Simulation summary

DFT (LDA) gives hexagonal Mo$_2$Ni$_3$P (space group P6$_3$/mmc) (biaxial ε$_∥$ = -1.5%, (10$\bar{1}$0) plane) a computed band gap E$_g$ of 0.00 eV.
DFT-PBEsol gives orthorhombic Hf$_2$ZrTiO$_8$ (space group Pmm2) (biaxial ε$_∥$ = +2%, (001) plane) a computed band gap E$_g$ of 3.26 eV.